the rubidium cobalt selenide Rb₃CoSe₃ [Cmce] was studied in r2SCAN+rVV10, where its E_f equals -1.00 eV atom⁻¹.
the europium mercury gallium phosphide EuHg₇GaP₁₅ [Cm] was studied in r2SCAN+rVV10, where its compression modulus equals 36 GPa.
the iron aluminum nitride FeAlN [P4/mmm] was studied in r²SCAN, where its density equals 5.50 g/cm^3, its formation energy with respect to competing phases equals 345 meV atom⁻¹, its E_coh equals 5.09 eV atom⁻¹ and its Fermi-level density of states equals 0.28 per eV per atom.
Within r²SCAN, GdY2Sc3O6(O2)3 [P1] (remark: the magnetic order is undecided) is found to have a site magnetic moment (max.) of 6.84 Bohr magnetons, a saturation magnetization of 0.38 T and an energy of the lowest non-ferromagnetic order relative to the ferromagnetic state of 0.0 meV per magnetic atom.
Within r²SCAN, ordered Cu₂Te₂.₅Se₀.₅ [Pmmn] is found to have a cell volume per atom of 24.0 Å³/atom.
Within r²SCAN, the Ba₄AgCu₃S₄F₄ (118) surface [P4/nmm] is found to have an E_surf of 0.55 J/m².
Within r2SCAN+rVV10, Cs₄Na₃CaSbTe₃ [P2₁/m] is found to have a cell volume per atom of 38.3 Å³/atom.
Sr9B8O7N12 [Pm] was studied in r2SCAN+rVV10, with faces that a learned potential relaxed and DFT didn't, where its energy of formation of a 5 nm nanocrystal based on surface slabs optimised with an ML potential instead of DFT equals -1.702 eV atom⁻¹.
The (0001) surface plane of aluminum antimonide Al₁₆Sb₁₉ [R3] was studied in r2SCAN+rVV10 (remark: may be polar), where its E_surf equals 0.86 J/m².
Within r²SCAN, the zirconium titanium lead carbide Zr₂TiPb₂C₂ [R-3m] is found to have a magnetic moment per atom of 0.00 μ_B/atom.
Ni2TiO4 [Fd-3m] was studied in r2SCAN+U, where its site magnetic moment (max.) equals 1.69 Bohr magnetons, its saturation magnetization equals 0.64 T and its energy of the lowest non-ferromagnetic order relative to the ferromagnetic state equals 0.7 meV per magnetic atom.
Within r²SCAN, ThAu₂InAl intermetallic [P4/nmm] is found to have a calculated E_g of 0.00 eV.
A neutral missing copper atom (V_Cu) in Ca₂Y₂CuAu₃Si₄ [P-3m1] (at the Cu-rich extreme) was studied in r²SCAN, where its formation energy equals 1.63 eV.
Within r²SCAN, the (110) surface plane of calcium ruthenium oxide Ca₃RuO [Pm-3m] is found to have an E_surf of 0.84 J/m².
the LiMgCd₂InS₅ (001) surface [Pm] was studied in HSE06, as a correction to r2SCAN+rVV10, where its HSE06 ionization potential of the most stable surface equals 7.17 eV and its electron affinity χ calculated with HSE06 equals 4.78 eV.
Within r2SCAN+U, the radium hafnium vanadium oxide RaHf₃V₈O₂₄ [P-1] is found to have a density of 5.07 g/cm^3 and a formation energy with respect to competing phases of 85 meV atom⁻¹.
Pb2TeO5 [C2/c] was studied in r2SCAN+rVV10, where its compression modulus equals 78 GPa.
Within r2SCAN+rVV10, without spin-orbit coupling, over all directions, lithium aluminum disulfide [R-3m] is found to have an effective mass of electrons of 0.51 m_e.
Within r²SCAN, TaIr₃Pd₂ intermetallic [P4mm] is found to have a magnetic moment per atom of 0.00 μ_B/atom.
SrScGaSiO₆ [P2₁/c] was studied in r²SCAN, where its shear modulus of elasticity equals 65 GPa and its elastic modulus (E) equals 165 GPa.
the lithium indium selenide LiIn₅Se₈ [Pmma] was studied in r2SCAN+rVV10, where its E_f equals -0.78 eV atom⁻¹.
Within the study of doping limits (r2SCAN+rVV10, against HSE06's band edges), ordered In₀.₂Ga₀.₇Al₀.₁As [P1] is found to have an E_C − E_F at the n-type doping limit of -0.35 eV and a Fermi-level limit for hole doping, measured upward from the top of the valence band of -0.61 eV.
Within G0W0@r2SCAN, zinc silicate [I-42d] is found to have a calculated QP gap at the G0W0 level of 5.73 eV. In the lab, Zn2SiO4 (willemite, R-3) shows a band gap of 5.4 eV.
Within r²SCAN, Cu₁₆InB₁₅S₃₂ [P-4] is found to have a density of 4.16 g/cm^3, a formation energy with respect to competing phases of 20 meV atom⁻¹ and an E_coh of 4.38 eV atom⁻¹.
the thallium magnesium telluride Tl₂MgTe₂ [Ibam] was studied in r2SCAN+rVV10, where its density equals 6.65 g/cm^3, its formation energy with respect to competing phases equals 49 meV atom⁻¹ and its E_coh equals 2.87 eV atom⁻¹.
the barium magnesium hydride Ba₂MgH₆ [P6₃mc] was studied in r2SCAN+rVV10, where its density equals 3.99 g/cm^3, its formation energy with respect to competing phases equals 8 meV atom⁻¹ and its E_coh equals 2.85 eV atom⁻¹.
Within r²SCAN, the (131) surface plane of cerium zirconium nitride CeZr₂N₄ [Cmcm] is found to have an E_surf of 1.47 J/m².
Within r²SCAN, the yttrium tin telluride Y₂SnTe [R-3m] is found to have a magnetic moment per atom of 0.00 μ_B/atom.
Sc₇O₆N₂ [Fm-3m] was studied in r²SCAN, where its cell volume per atom equals 11.6 Å³/atom.
Ho₅Tm₃Os₂Al₂ intermetallic [F-43m] was studied in r²SCAN (remark: 4f moments left out), where its magnetic moment per atom equals 0.00 μ_B/atom.
Sc₂Hf₃ intermetallic [Cmcm] was studied in r²SCAN, where its E_f equals 0.01 eV atom⁻¹.
Y5GaS4 [Cmcm] was studied in GGA-PBEsol, where its γ (most stable face and termination) equals 0.67 J/m² and its work function Φ for the most stable facet and termination equals 2.48 eV.